Simulation summary

HSE06 on r2SCAN+rVV10 geometries predicts that Si-substituted anatase TiO2 (1 Si on Ti sites per 16 formula units) (at zero stress) (remark: the same calculation in r2SCAN+rVV10 missed its lab check; these methods wrongly put other TiO2 phases below rutile) has a total energy with respect to the rutile phase of -80.5 meV per formula unit.
HSE06 on r2SCAN+rVV10 geometries predicts that α-PbO2-type TiO2 with 4 Ta for Ti and 1 Ti vacancy in 16 formula units (lowest-energy configuration found, zero stress) (remark: the same calculation in r2SCAN+rVV10 missed its lab check; the rutile cell can't hold a distortion that may lower it; these methods wrongly put other TiO2 phases below rutile; the α-PbO2-type cell's phonons weren't tested) has a total energy with respect to the rutile phase of 3.0 meV per formula unit.
DFT-PBEsol predicts that the alpha-PbO2-type polymorph of TiO2 with 1 strontium and 2 tantalum co-substituted for titanium in every 8 formula units (lowest-energy configuration found, zero stress) (remark: the same calculation in r2SCAN+rVV10 missed its lab check; the α-PbO2-type cell is partly reconstructed; these methods wrongly put other TiO2 phases below rutile; the α-PbO2-type cell's phonons weren't tested) has a total energy with respect to the rutile phase of -93.7 meV per formula unit.
r2SCAN+rVV10 predicts that α-PbO2-type TiO2 with 4 Zr substituted for Ti per 8 formula units (quasi-random site occupation (one cell), zero-stress geometry) (remark: this method missed its lab check; the α-PbO2-type cell is partly reconstructed; these methods wrongly put other TiO2 phases below rutile; the α-PbO2-type cell's phonons weren't tested) has a total energy with respect to the rutile phase of -113.0 meV per formula unit.
r2SCAN+rVV10 gives α-PbO2-type TiO2 with 2 La substituted for Ti and 1 O vacancy per 12 formula units (lowest-energy configuration found, zero stress) (remark: this method missed its lab check; the rutile cell is probably only metastable; the rutile cell is partly reconstructed; the rutile cell can't hold a distortion that may lower it; the α-PbO2-type cell is probably only metastable; the α-PbO2-type cell is partly reconstructed; these methods wrongly put other TiO2 phases below rutile; the α-PbO2-type cell's phonons weren't tested) a total energy with respect to the rutile phase of -92.4 meV per formula unit.
DFT (LDA) gives anatase TiO2 with 1 Be for Ti and 1 O vacancy in 12 formula units (lowest arrangement found, stress-free) (remark: the same calculation in r2SCAN+rVV10 missed its lab check; these methods wrongly put other TiO2 phases below rutile) a total energy with respect to the rutile phase of -35.1 meV per formula unit.
DFT (LDA) predicts that brookite TiO2 with 1 Al for Ti and 1 Sb for Ti in 16 formula units (lowest arrangement found, stress-free) (remark: the same calculation in r2SCAN+rVV10 missed its lab check; these methods wrongly put other TiO2 phases below rutile; the brookite cell's phonons weren't tested) has a total energy with respect to the rutile phase of -5.3 meV per formula unit.
DFT (LDA) predicts that the alpha-PbO2-type polymorph of TiO2 with 1 zinc and 2 tantalum co-substituted for titanium in every 8 formula units (lowest-energy configuration found, zero stress) (remark: the same calculation in r2SCAN+rVV10 missed its lab check; these methods wrongly put other TiO2 phases below rutile; the α-PbO2-type cell's phonons weren't tested) has a total energy with respect to the rutile phase of -30.0 meV per formula unit.
HSE06 on r2SCAN+rVV10 geometries gives α-PbO2-structured TiO2 with 1 Ti replaced by Ba and 2 O replaced by F in a cell of 16 formula units (lowest-energy configuration found, zero stress) (remark: the same calculation in r2SCAN+rVV10 missed its lab check; the rutile cell is partly reconstructed; the rutile cell can't hold a distortion that may lower it; the α-PbO2-type cell is partly reconstructed; these methods wrongly put other TiO2 phases below rutile; the α-PbO2-type cell's phonons weren't tested) a total energy with respect to the rutile phase of -62.8 meV per formula unit.
DFT-PBEsol predicts that anatase TiO2 with 2 Y for Ti and 2 F for O in 8 formula units (lowest arrangement found, stress-free) (remark: the same calculation in r2SCAN+rVV10 missed its lab check; the rutile cell is partly reconstructed; the anatase cell is partly reconstructed; these methods wrongly put other TiO2 phases below rutile) has a total energy with respect to the rutile phase of -118.8 meV per formula unit.
DFT-PBEsol predicts that α-PbO2-type TiO2 with 2 Pb for Ti and 2 O vacancies in 8 formula units (lowest-energy configuration found, zero stress) (remark: the same calculation in r2SCAN+rVV10 missed its lab check; the rutile cell is probably only metastable; the rutile cell is partly reconstructed; the α-PbO2-type cell is probably only metastable; the α-PbO2-type cell is partly reconstructed; these methods wrongly put other TiO2 phases below rutile; the α-PbO2-type cell's phonons weren't tested) has a total energy with respect to the rutile phase of -52.5 meV per formula unit.
HSE06 on r2SCAN+rVV10 geometries predicts that baddeleyite-type TiO2 (stress-free) (remark: not checked against measurements; the baddeleyite-type cell is probably only metastable; these methods wrongly put other TiO2 phases below rutile; the baddeleyite-type cell's phonons weren't tested) has a total energy with respect to the rutile phase of 126.3 meV per formula unit.
DFT (LDA) gives the anatase polymorph of TiO2 with substitution of 1 Ti by Mg and 2 O by F in every 16 formula units (lowest-energy configuration found, zero stress) (remark: the same calculation in r2SCAN+rVV10 missed its lab check; these methods wrongly put other TiO2 phases below rutile) a total energy with respect to the rutile phase of -8.9 meV per formula unit.
DFT-PBEsol gives La-substituted anatase TiO2 with 2 La on the Ti sublattice and 1 vacancy on the O sublattice per 8 f.u. (lowest-energy configuration found, zero stress) (remark: the same calculation in r2SCAN+rVV10 missed its lab check; the rutile cell is probably only metastable; the rutile cell is partly reconstructed; the anatase cell is probably only metastable; the anatase cell is partly reconstructed; these methods wrongly put other TiO2 phases below rutile) a total energy with respect to the rutile phase of -123.3 meV per formula unit.
DFT (LDA) predicts that an anatase TiO2 supercell of 16 formula units with 1 Ti replaced by Sr and 2 H added interstitially (lowest-energy configuration found, zero stress) (remark: the same calculation in r2SCAN+rVV10 missed its lab check; the rutile cell can't hold a distortion that may lower it; these methods wrongly put other TiO2 phases below rutile) has a total energy with respect to the rutile phase of -40.6 meV per formula unit.
DFT (LDA) predicts that α-PbO2-type TiO2 with 1 Sr for Ti and 2 F for O in 8 formula units (lowest arrangement found, stress-free) (remark: the same calculation in r2SCAN+rVV10 missed its lab check; the α-PbO2-type cell is partly reconstructed; these methods wrongly put other TiO2 phases below rutile; the α-PbO2-type cell's phonons weren't tested) has a total energy with respect to the rutile phase of -26.4 meV per formula unit.